Within optB88-vdW//rev-vdW-DF2, CH3CCH(ads) on Ru(10-15) (remark: the same calculation in rev-vdW-DF2 missed its lab check on binding energies) is found to have an adsorption Gibbs free energy ΔG_ads(T, p) at T = 200 °C and p = 10 Pa, harmonic approximation of -1.81 eV, an adsorption Gibbs free energy ΔG_ads(T, p) at T = 300 °C and p = 10 Pa, harmonic approximation of -1.55 eV and an adsorption Gibbs free energy ΔG_ads(T, p) at T = 400 °C and p = 10 Pa, harmonic approximation of -1.29 eV. Within r²SCAN molecular dynamics, one impact of a neutral 25 eV Ar atom on bare (100) face of Si with tilted dimers in p(2×2) periodicity (incident along the normal, on a line that passes 1.31 Å from Si 0.7 Å below the top and 0.90 Å from Si 1.4 Å below the top, slab at 0 K, depths below the host's highest atom, negative above it) (remark: one trajectory, not a mean) is found to have a depth of the projectile at t = 37.3 fs of 0.43 angstrom, a depth of the projectile at t = 63.4 fs of 0.91 angstrom, a depth of the projectile at t = 135 fs of 1.31 angstrom, a depth of the projectile at t = 219 fs of 0.56 angstrom, a depth of the projectile at t = 303 fs of -1.16 angstrom and a depth of the projectile at t = 351 fs of -2.33 angstrom. An O atom (bonded to 3 Ga at 1.84 to 1.96 Å) (the lower in coupling of 2 such) in amorphous indium gallium oxide with an atomic In:Ga ratio of 1:2 (quenched sample no. 2, free of defects) was studied in r²SCAN with semicore states (remark: such values missed their lab check; a learned potential made the glass), where its C_Q(¹⁷O) equals 5.22 MHz. The recoil ejection of HCl from the surface of α-cristobalite SiO2(101) with 4.9 single silanols per nm², then modified (added HCl: 3.7 per nm²) (kick along the outward normal to the group HCl as a whole, which has no covalent bonds to the surface and whose Cl is outermost, 1.63 nm² cell at 0 K) was studied in DFT (r2SCAN) (remark: not checked against measurements), where its unrelaxed binding energy of HCl (cost of removal as a neutral unit, all atoms fixed) equals 0.77 eV.